First-principles data

indium(III) phosphide (F-43m), ordered substitutional alloy with Si occupying 1/8 of the P sites, cell formula In8P7Si, SG F-43m, charge 0, shear plane (111), shear direction [11-2], other σ_ij = 0 / r²SCAN / volume change (at 21% shear strain) -1.5 % / volume change (at 24.5% shear strain) -2.0 % / volume change (at 28% shear strain) -2.7 % / volume change (at 31.5% shear strain) -3.4 % / volume change (at 35% shear strain) -4.2 % / volume change (at 38.5% shear strain) -5.1 %